a-SiC:H with 42 at.% H (modeled as Si<sub>40</sub>C<sub>44</sub>H<sub>60</sub>), one NO molecule, at the diffusion-path bottleneck for a single cell, surrounding ring of 9 Si and 9 C, nearest atom of the undisturbed glass 1.74 Å from the centre, closest gas–glass pair O–H at 1.89 Å by r2SCAN+rVV10 (remark: not checked against measurements; the glass is a bond-switching model; the search can miss sites where the gas takes an electron or reacts; for the intact gas, which may also react with the glass; the gas is partly an ion, which semilocal DFT favours; the barrier is only a lower bound for its path; a lower path may be missing) => percolation barrier for permeation through the glass, measured from the free gas 1.26 eV, overall diffusion barrier along the optimal minimum-energy path (MEP) through the glass, referenced to the lowest-energy site 1.53 eV, zero-point energy correction to the permeation barrier 0.05 eV
β-Si<sub>3</sub>N<sub>4</sub>, Mn on the Si site, charge 0, spin 3/2, about Cs symmetry, nucleus: N with 2 Si at 1.72 Å and 1 Mn at 1.83 Å, 1.83 Å from the atom with the most spin by HSE06 hybrid DFT => p-orbital spin population in the atom's PAW sphere -0.017 electrons
bare W(110), inhibitor layer of aniline (bound by aniline → C6H6N* + ½ H2), 1.48 nm² cell by rev-vdW-DF2//r2SCAN+rVV10 (remark: r2SCAN+rVV10 missed its lab check on layers' densities and losses) => incremental reaction energy per molecule from 0 to 0.7 molecules per nm² -2.65 eV, incremental reaction energy per molecule from 0.7 to 1.3 molecules per nm² -2.78 eV
monoclinic P21/c HfO<sub>2</sub> co-doped with Si (3.12%) and Sn (3.12%) on the cation sublattice, unstressed, disorder represented by a single Hf<sub>30</sub>SiSnO<sub>64</sub> quasirandom cell by r2SCAN+rVV10 (remark: not checked against measurements) => orientationally averaged ε<sub>∞</sub> 4.53
amorphous Ga-Zn oxide (Ga:Zn = 1:1), O atom (neighbours Ga at 1.79 Å (which has 3 O), Zn at 1.89 Å (4 O), Zn at 1.91 Å (5 O); 2.78 Å from the defect) at an O vacancy (charge +1; the missing O was bonded to 2 Ga and 1 Zn; nearest metals Ga at 1.7 Å, Ga at 1.9 Å, Zn at 2.6 Å, Zn at 2.8 Å and Ga at 3.3 Å) by r2SCAN meta-GGA (remark: a learned potential made the glass; it may ionize in a larger cell; this form is never the stable one in HSE06) => s-like net spin within the atom's PAW radius 0.005 electrons, p-orbital spin population in the atom's PAW sphere 0.045 electrons
the reaction Al(CH3)Br2* → Al(CH3)Br* + Br* on Al-terminated γ-TiAl(110) by harmonic transition-state theory on RPBE//rev-vdW-DF2 => base-10 logarithm of the forward reaction rate constant in s⁻¹ at 200 °C 11.3, base-10 logarithm of the forward reaction rate constant in s⁻¹ at 300 °C 11.5, base-10 logarithm of the forward reaction rate constant in s⁻¹ at 400 °C 11.7, log₁₀(k_−1/s⁻¹), reverse step, per site with θ = 1 for each reacting adsorbate, T = 300 °C 11.5, log10 of the reactive sticking probability at 300 °C 0.0
O on an outer site of N in free-standing monolayer MoSi2N4 by r2SCAN+rVV10 + spin-orbit coupling (remark: a shallow level, mostly set by the cell's size; depends on the cell's size; such values missed their lab check) => (+/0) CTL above the VBM 1.56 eV, (+/0) CTL below the CBM 0.35 eV, CTL (+1/0) w.r.t. vacuum -3.92 eV
gas-phase dissociative electron attachment e⁻ + Me2CO → CH3C(O)CH2⁻ + H, parent molecule: acetone by PBE0-D3(BJ)//ωB97X-D3(BJ) (remark: not checked against measurements) => E<sub>th</sub> (thermochemical, 0 K) 2.33 eV
single O atom bound to the Ir(111) slab already carrying 1.9 C2H5C5H4 fragments per nm², lateral cell area: 1.61 nm² by rev-vdW-DF2 (remark: this method missed its lab check on clean surfaces; the clean surface's cell may differ in width) => ΔE<sub>ads</sub> relative to the clean surface (positive = weaker adsorption) -0.03 eV
diamond (C), interstitial Fe atom, neutral charge state, spin magnetic moment 2 μ<sub>B</sub> by DFT (PBEsol) (remark: from a small supercell, whose images affect the defect strongly) => d(Fe–C) to the closest C atom 1.72 angstrom, spring constant for stretching between iron and the closest carbon atom 29.2 eV/Å², 2nd to 3rd shortest Fe–C interatomic distance 1.77 angstrom, k<sub>stretch</sub>(Fe–C) for the 2nd–3rd closest C atoms to Fe 23.8 eV/Å², 4th shortest Fe–C interatomic distance 1.81 angstrom, spring constant along the line from iron to the 4th closest carbon atom 19.3 eV/Å²
reaction in which H<sub>2</sub>O<sub>2</sub> oxidizes the Si-Si bond of the silicon model cluster SiH(SiH<sub>3</sub>)<sub>2</sub>-SiH<sub>3</sub> in water, 3 additional explicit water molecules, 1 M etchant, stepwise oxidation by B3LYP-D4/C-PCM (remark: this method missed its lab check) => Gibbs free energy increase at 25 °C between the two points that define the ωB97M-V barrier 130.1 kJ/mol
freestanding Hf<sub>0.5</sub>Zr<sub>0.5</sub>O<sub>2</sub> membrane with (110) faces and 7 cation layers, derived from the tetragonal P42/nmc polymorph, indexed with a = 3.6 Å, b = 3.6 Å, c = 5.2 Å, alternating Hf/Zr layers, no adsorbates by r2SCAN+rVV10 (remark: not checked against measurements; the film left that phase as it relaxed, and what it became depends on the search) => effective coordination number (ECN) in cation layer 1, counting from the face with higher E<sub>vac</sub> 4.7, effective coordination number (ECN) in cation layer 2, counting from the face with higher E<sub>vac</sub> 5.8, effective coordination number (ECN) in cation layer 3, counting from the face with higher E<sub>vac</sub> 6.4, effective coordination number (ECN) in cation layer 4, counting from the face with higher E<sub>vac</sub> 6.5, effective coordination number (ECN) in cation layer 5, counting from the face with higher E<sub>vac</sub> 6.5, effective coordination number (ECN) in cation layer 6, counting from the face with higher E<sub>vac</sub> 6.3